r2SCAN+rVV10 run on tetragonal Cd1 Mn2 Te4 Zn1 (space group I-42m, #121) finished: shear modulus = 15 GPa, Young's modulus = 40 GPa
r2SCAN meta-GGA run on monoclinic C7 Sc2 Ti6 (space group C2/m, #12) finished: shear modulus = 143 GPa, Young's modulus = 345 GPa
r2SCAN meta-GGA run on monoclinic YNbO4 finished: shear modulus = 63 GPa, Young's modulus = 166 GPa
r2SCAN meta-GGA run on cubic Hf3 N1 Zn3 (space group Fd-3m, #227) finished: shear modulus = 95 GPa, Young's modulus = 235 GPa
r2SCAN+U run on TlAl7Cr8Sb8O48 (space group Cmm2) finished: shear modulus = 107 GPa, Young's modulus = 277 GPa
r2SCAN meta-GGA run on triclinic Ag6 As6 Gd1 Na1 O24 Sr4 (space group P1, #1) finished: shear modulus = 26 GPa, Young's modulus = 69 GPa
r2SCAN meta-GGA run on orthorhombic Ir3 W1 (space group Pmmn, #59) finished: shear modulus = 206 GPa, Young's modulus = 523 GPa
r2SCAN+rVV10 run on tetragonal Al4 K1 N3 O2 (space group P-4m2, #115) finished: shear modulus = 70 GPa, Young's modulus = 180 GPa
r2SCAN meta-GGA run on MgTiVO4 (space group P4122) finished: shear modulus = 63 GPa, Young's modulus = 167 GPa
r2SCAN meta-GGA run on hexagonal Ga1 Ni3 Te2 (space group P6_3/mmc, #194) finished: shear modulus = 22 GPa, Young's modulus = 58 GPa
r2SCAN meta-GGA run on Ca2NiO4 (space group Cmce) finished: shear modulus = 61 GPa, Young's modulus = 161 GPa
r2SCAN+rVV10 run on orthorhombic K1 Se4 Zr2 (space group Pnma, #62) finished: shear modulus = 33 GPa, Young's modulus = 84 GPa
r2SCAN meta-GGA run on trigonal C6 Ta1 Zr5 (space group P-3m1, #164) finished: shear modulus = 187 GPa, Young's modulus = 448 GPa
r2SCAN meta-GGA run on NbFe6Ge6 (space group Immm) finished: shear modulus = 87 GPa, Young's modulus = 217 GPa
r2SCAN meta-GGA run on hexagonal As1 Ge1 Hf2 (space group P6_3/mmc, #194) finished: shear modulus = 75 GPa, Young's modulus = 188 GPa
r2SCAN meta-GGA run on hexagonal O5 Ta2 (space group P6/mmm, #191) finished: shear modulus = 46 GPa, Young's modulus = 126 GPa [measured: O5 Ta2 (phase not stated): shear modulus 58 GPa (effective C44 of textured sputtered film, surface acoustic waves), Young's modulus 116 GPa (film, ion-beam sputtered, 150 nm on fused silica, nanoindentation continuous stiffness)]
r2SCAN+D4 run on Th2HfTe6 (space group R-3) finished: shear modulus = 13 GPa, Young's modulus = 32 GPa
r2SCAN meta-GGA run on ScHf2TaC4 (space group R-3m) finished: shear modulus = 178 GPa, Young's modulus = 428 GPa
r2SCAN meta-GGA run on monoclinic Na3 O6 Sb1 Zn2 (space group C2/m, #12) finished: shear modulus = 63 GPa, Young's modulus = 159 GPa
DFT (PBEsol) run on cubic Cd3 F18 Y4 (space group I-43m, #217) finished: shear modulus = 33 GPa, Young's modulus = 88 GPa
r2SCAN+rVV10 run on hexagonal Cs1 Mo3 S2 Se6 Ta1 (space group P-6m2, #187) finished: shear modulus = 19 GPa, Young's modulus = 49 GPa
r2SCAN+D4 run on trigonal Sb2 Se3 (space group P-3c1, #165) finished: shear modulus = 9 GPa, Young's modulus = 24 GPa
r2SCAN+rVV10 run on NaLa2CoZnB (space group P4/nmm) finished: shear modulus = 24 GPa, Young's modulus = 58 GPa
r2SCAN+rVV10 run on Mn4GaSe4S4 (space group F-43m) finished: shear modulus = 31 GPa, Young's modulus = 80 GPa
r2SCAN meta-GGA run on monoclinic Ca1 Ga2 Nd2 O7 (space group Cc, #9) finished: shear modulus = 74 GPa, Young's modulus = 192 GPa
r2SCAN meta-GGA run on HgZn3Te4 (space group P-43m) finished: shear modulus = 21 GPa, Young's modulus = 56 GPa
r2SCAN meta-GGA run on monoclinic Co2 Sc1 Si2 Ti1 (space group P2_1/c, #14) finished: shear modulus = 90 GPa, Young's modulus = 224 GPa
r2SCAN meta-GGA run on rhombohedral Ag8 Ga7 O16 Zn1 (space group R-3m, #166) finished: shear modulus = 45 GPa, Young's modulus = 123 GPa
r2SCAN meta-GGA run on Na3La8CuNb4O24 (space group P-1) finished: shear modulus = 48 GPa, Young's modulus = 127 GPa
r2SCAN+rVV10 run on orthorhombic Mg2 Se2 Te1 Zn1 (space group Imm2, #44) finished: shear modulus = 19 GPa, Young's modulus = 50 GPa
r2SCAN+U+rVV10 run on rhombohedral K1 Ni1 O9 P3 (space group R3, #146) finished: shear modulus = 38 GPa, Young's modulus = 87 GPa
r2SCAN meta-GGA run on kotoite-type Cd3(BO3)2 finished: shear modulus = 42 GPa, Young's modulus = 113 GPa